CeZr₂GeO₈ [I4̄2m] by DFT (r2SCAN) → average Ce Bader charge 2.47 e, average Zr Bader charge 2.68 e, average Ge Bader charge 2.48 e, average O Bader charge -1.29 e